At the vdW-DF level, Ni₆AlTe₂ [I4mm] (+3% strain applied along the [001] axis) shows a computed electronic band gap of 0.00 eV.

At the DFT (r2SCAN) level, Pb₂Cd₃SeTe₄ [Immm] shows a computed electronic band gap of 0.00 eV.

At the HSE12 level, Ti₅Al₂C₃ MAX phase (biaxial ε∥ = -1%, (112̄0) plane) shows a computed electronic band gap of 0.00 eV.

At the DFT (LDA) level, HfTaC2 [R-3m] shows a computed electronic band gap of 0.00 eV.

According to LDA (VWN), Ru₅Pt₄ [I4/mmm] (+3% strain applied along the [110] axis) has a computed electronic band gap of 0.00 eV.

According to GW (G₀W₀@HSE06), CdHfSi₂O₇ [C2] has a computed electronic band gap of 6.43 eV.

According to hybrid DFT (HSE06), Y₄Rh₃Pt [P4/mmm] (biaxial ε∥ = +3%, (110) plane) has a computed electronic band gap of 0.00 eV.

At the hybrid DFT (HSE06) level, LaSH [P6̄m2] shows a computed electronic band gap of 2.86 eV.

At the DFT (PBEsol) level, ordered Sn₀.₅Ge₀.₅Sc₂Te₄ [R3m] shows a computed electronic band gap of 0.51 eV.

At the hybrid DFT (HSE06) level, Sn₂Te₃ [P1] shows a computed electronic band gap of 0.69 eV.

At the ωB97X level, Mg₂Hg₄SSe₅ [P3m1] (biaxial ε∥ = -3%, (0001) plane) shows a computed electronic band gap of 4.46 eV.

At the DD-r²SCANH level, CS₂ [P4₂/mnm] shows a computed electronic band gap of 5.78 eV.

According to PBEsol+DMFT, ZrNbI6 [P-31m] (remark: doubtful: the result may owe much to the strain of another method's geometry) has a computed electronic band gap of 0.00 eV.

According to hybrid DFT (HSE06), Sr3SiSe [Imma] has a computed electronic band gap of 0.61 eV.

According to PBE0, ordered Sn₀.₈Ge₀.₂S₀.₈Se₁.₂ [P3m1] (remark: doubtful: the run may have ended in a false, metastable or unconverged electronic or spin state) has a computed electronic band gap of 1.36 eV.

At the DFT (r2SCAN) level, ZnAl₂SnN₄ [Pm] (biaxial ε∥ = +1%, (001) plane) shows a computed electronic band gap of 1.19 eV.